Within rev-vdW-DF2, Si-terminated TaSi2(10-12) with one Si atom in the surface plane replaced by Mo (Mo displaced from the lattice site after relaxation) is found to have a Mo height above the topmost atoms of the clean surface of 0.20 angstrom, a Mo off-centering distance of 0.89 angstrom, a shortest Mo–Si distance of 2.44 angstrom, a shortest Mo–Ta distance of 2.53 angstrom, a Bader net atomic charge Q(Mo) of -0.13 e and a maximum relaxation distance of any host atom of 0.24 angstrom.
Mo in place of one Rh atom 0.5 Å below the Si-terminated MnP-type RhSi(011) surface (axes b < a < c) was studied in rev-vdW-DF2, where its Mo height above the topmost atoms of the clean surface equals -0.24 angstrom, its Mo off-centering distance equals 0.29 angstrom, its shortest Mo–Si distance equals 2.42 angstrom, its shortest Mo–Rh distance equals 2.87 angstrom, its Bader net atomic charge Q(Mo) equals 0.21 e and its maximum relaxation distance of any host atom equals 0.12 angstrom.
Within rev-vdW-DF2, substitutional Mo at a site 3.8 Å below the Ir(100) surface (remark: the real surface reconstructs, unlike this one) is found to have a Mo height above the topmost atoms of the clean surface of -3.78 angstrom, a Mo off-centering distance of 0.01 angstrom, a shortest Mo–Ir distance of 2.70 angstrom, a Bader net atomic charge Q(Mo) of 1.05 e and a maximum relaxation distance of any host atom of 0.04 angstrom.
Within rev-vdW-DF2, Si-terminated NbSi2(10-12) with one Si atom in the surface plane replaced by Mo (Mo displaced from the lattice site after relaxation) is found to have a Mo height above the topmost atoms of the clean surface of 0.20 angstrom, a Mo off-centering distance of 0.91 angstrom, a shortest Mo–Si distance of 2.44 angstrom, a shortest Mo–Nb distance of 2.49 angstrom, a Bader net atomic charge Q(Mo) of -0.16 e and a maximum relaxation distance of any host atom of 0.24 angstrom.
Within rev-vdW-DF2, Mo in place of one Ru atom 3.0 Å below the Ru(10-10) surface is found to have a Mo height above the topmost atoms of the clean surface of -2.99 angstrom, a Mo off-centering distance of 0.02 angstrom, a shortest Mo–Ru distance of 2.65 angstrom, a Bader net atomic charge Q(Mo) of 0.78 e and a maximum relaxation distance of any host atom of 0.02 angstrom.
Within rev-vdW-DF2, Si-terminated IrSi(011) with one Ir atom 3.5 Å below the surface replaced by Mo (indices refer to a cell with b < a < c) is found to have a Mo height above the topmost atoms of the clean surface of -3.35 angstrom, a Mo off-centering distance of 0.18 angstrom, a shortest Mo–Si distance of 2.51 angstrom, a shortest Mo–Ir distance of 2.71 angstrom, a Bader net atomic charge Q(Mo) of 0.51 e and a maximum relaxation distance of any host atom of 0.21 angstrom.
Within rev-vdW-DF2, the Al-terminated Al3Ta(110) surface with one Al atom at 4.0 Å depth replaced by Mo is found to have a Mo height above the topmost atoms of the clean surface of -3.89 angstrom, a Mo off-centering distance of 0.07 angstrom, a shortest Mo–Ta distance of 2.70 angstrom, a shortest Mo–Al distance of 2.82 angstrom, a Bader net atomic charge Q(Mo) of -0.73 e and a maximum relaxation distance of any host atom of 0.07 angstrom.
Within rev-vdW-DF2, Ni/Si-terminated NiSi(111) with one Si atom 2.5 Å below the surface replaced by Mo (indices refer to a cell with b < a < c) (remark: a whole plane shifted sideways, so it may depend on the slab's size) is found to have a Mo height above the topmost atoms of the clean surface of -1.80 angstrom, a Mo off-centering distance of 0.80 angstrom, a shortest Mo–Ni distance of 2.38 angstrom, a shortest Mo–Si distance of 2.56 angstrom, a Bader net atomic charge Q(Mo) of 0.55 e and a maximum relaxation distance of any host atom of 0.83 angstrom.
Within rev-vdW-DF2, substitutional Mo at a site 1.5 Å below the W(100) surface is found to have a Mo height above the topmost atoms of the clean surface of -1.47 angstrom, a Mo off-centering distance of 0.01 angstrom, a shortest Mo–W distance of 2.49 angstrom, a Bader net atomic charge Q(Mo) of 0.13 e and a maximum relaxation distance of any host atom of 0.02 angstrom.
Within rev-vdW-DF2, one Mo atom filling a single Al vacancy 2.1 Å beneath the Al/Ni-terminated (110) facet of NiAl is found to have a Mo height above the topmost atoms of the clean surface of -2.05 angstrom, a Mo off-centering distance of 0.08 angstrom, a shortest Mo–Ni distance of 2.41 angstrom, a shortest Mo–Al distance of 2.89 angstrom, a Bader net atomic charge Q(Mo) of 0.41 e and a maximum relaxation distance of any host atom of 0.07 angstrom.
Within rev-vdW-DF2, substitutional Mo at a site 4.6 Å below the Nb(110) surface is found to have a Mo height above the topmost atoms of the clean surface of -4.61 angstrom, a Mo off-centering distance of 0.03 angstrom, a shortest Mo–Nb distance of 2.78 angstrom, a Bader net atomic charge Q(Mo) of -0.59 e and a maximum relaxation distance of any host atom of 0.07 angstrom.
Mo_W in WSi2(112) (tetragonal, Si-terminated, site depth 1.2 Å) was studied in rev-vdW-DF2, where its Mo height above the topmost atoms of the clean surface equals -1.21 angstrom, its Mo off-centering distance equals 0.00 angstrom, its shortest Mo–Si distance equals 2.52 angstrom, its Bader net atomic charge Q(Mo) equals 0.15 e and its maximum relaxation distance of any host atom equals 0.17 angstrom.
Within rev-vdW-DF2, substitutional Mo at a site 2.1 Å below the Cu(111) surface is found to have a Mo height above the topmost atoms of the clean surface of -1.96 angstrom, a Mo off-centering distance of 0.09 angstrom, a shortest Mo–Cu distance of 2.56 angstrom, a Bader net atomic charge Q(Mo) of 0.50 e and a maximum relaxation distance of any host atom of 0.12 angstrom.
Within rev-vdW-DF2, Al-terminated Al3Ti(110) with one Ti atom 1.3 Å below the surface replaced by Mo is found to have a Mo height above the topmost atoms of the clean surface of -1.35 angstrom, a Mo off-centering distance of 0.10 angstrom, a shortest Mo–Al distance of 2.63 angstrom, a Bader net atomic charge Q(Mo) of -1.37 e and a maximum relaxation distance of any host atom of 0.08 angstrom.
substitutional Mo at a site 4.5 Å below the Pd(111) surface was studied in rev-vdW-DF2, where its Mo height above the topmost atoms of the clean surface equals -4.48 angstrom, its Mo off-centering distance equals 0.03 angstrom, its shortest Mo–Pd distance equals 2.69 angstrom, its Bader net atomic charge Q(Mo) equals 1.08 e and its maximum relaxation distance of any host atom equals 0.05 angstrom.
Within rev-vdW-DF2, stepped Rh(211) with one Rh atom at a depth of 4.5 Å replaced by Mo is found to have a Mo height above the topmost atoms of the clean surface of -4.54 angstrom, a Mo off-centering distance of 0.01 angstrom, a shortest Mo–Rh distance of 2.66 angstrom, a Bader net atomic charge Q(Mo) of 0.96 e and a maximum relaxation distance of any host atom of 0.04 angstrom.